Calculated properties

formula  space group  method  net moment [μB per atom]  observed
CoNiAs4  P21/c  r2SCAN  0.0  -
monoclinic PbS2  C2/c  r2SCAN+rVV10  0.0  -
orthorhombic SOF2  Pmn21  r2SCAN+rVV10  0.0  -
spinel Fe2MnO4  -  r2SCAN+U  0.7  saturation moment per atom = 0.714 μB (extrapolated to 0 K)